calcite-type AlBO3 by GW (G0W0@r2SCAN) => theoretical VBM–CBM gap 9.43 eV
KH3F4 [R-3c, rhombohedral] by HSE06 => theoretical VBM–CBM gap 10.13 eV
Zn2GaSe3Br [Pm, monoclinic] by HSE06 => theoretical VBM–CBM gap 2.41 eV
2H delafossite CuInO2 by HSE06 => theoretical VBM–CBM gap 1.72 eV
Fe5S12 [C2/m, monoclinic] by HSE06 => theoretical VBM–CBM gap 0.44 eV
Li4SnS4 [I222, orthorhombic] by r2SCAN+rVV10 => theoretical VBM–CBM gap 1.97 eV; vs experiment: Li4SnS4 (orthorhombic, Pnma): band gap = 3.54 eV
Li2PtCl6 [R-3] by HSE06+D3 => theoretical VBM–CBM gap 3.57 eV
Ru4AlSi3 [I4/mmm, tetragonal] by r2SCAN => theoretical VBM–CBM gap 0.00 eV
Cs3Li2F5 [I4/mmm] by r2SCAN => theoretical VBM–CBM gap 6.62 eV
Gd3Pt4 [R-3, rhombohedral] by r2SCAN => theoretical VBM–CBM gap 0.00 eV
LiOH·H2O [C2/m] by rev-vdW-DF2 => theoretical VBM–CBM gap 4.77 eV
SnSiO3 [R-3, rhombohedral] by r2SCAN+rVV10 => theoretical VBM–CBM gap 1.79 eV
NaBiO3 [R3c, rhombohedral] by HSE06 => theoretical VBM–CBM gap 1.41 eV; vs experiment: NaBiO3 (R-3): band gap = 2.62 eV
LuNiSn [Pnma, orthorhombic] by r2SCAN => theoretical VBM–CBM gap 0.00 eV
Tb2Mo4Al3C3 [C2/m, monoclinic] by r2SCAN (remark: 4f levels left out) => theoretical VBM–CBM gap 0.00 eV
NaC2O2 [P21/c, monoclinic] by HSE06 => theoretical VBM–CBM gap 4.06 eV